Simulation summary

Formula, System, Theory, Remark, Electrostatic potential step at 2 V/nm [mV]
antiparallel PtSe2 homobilayer with the stacking sequence AbC AcB, "sites labeled bottom to top, uppercase for anions, external vertical field D/ε0, upward taken as positive, frozen geometry, potential in the vacuum above minus that below, external linear potential removed", r²SCAN+rVV10, not checked against measurements, 2083.4
R-type H-MoTe2 homobilayer with AbA BcB registry, "sites labeled bottom to top, uppercase for anions, external vertical field D/ε0, upward taken as positive, frozen geometry, potential in the vacuum above minus that below, external linear potential removed", DFT (LDA), not checked against measurements, 2459.6
a 3-layer stack of MoS2 in AbA CaC AbA stacking, "sites lettered from the bottom, anions in capitals, in an applied vertical field D/ε0, positive upward, atoms held fixed, steps are vacuum above minus below, without the applied field's own drop", DFT (LDA), not checked against measurements, 3120.1
AcBbA BcCaB-stacked α-In2Se3 bilayer with the fourfold-coordinated sides facing inward, "sites labeled bottom to top, uppercase for anions, external vertical field D/ε0, upward taken as positive, frozen geometry, potential in the vacuum above minus that below, external linear potential removed", rev-vdW-DF2, not checked against measurements, 3458.6
R-type MoSe2 homobilayer with AbA BcB stacking, "sites labeled bottom to top, uppercase for anions, external vertical field D/ε0, upward taken as positive, frozen geometry, potential in the vacuum above minus that below, external linear potential removed", rev-vdW-DF2, not checked against measurements, 2220.9